{"formula": "clean Ru(10-10) + 13.1 O/nm²", "case": "recoil ejection of O from the surface, 0.92 nm² slab at 0 K, outermost O launched along the outward normal, 2 bonds to substrate Ru", "xc": "r2SCAN molecular dynamics", "remark": "not checked against measurements", "estimated residual outward kinetic energy of O after escape, for a recoil energy of 5.101 eV [eV]": 0.18, "estimated residual outward kinetic energy of O after escape, for a recoil energy of 7.005 eV [eV]": 2.11}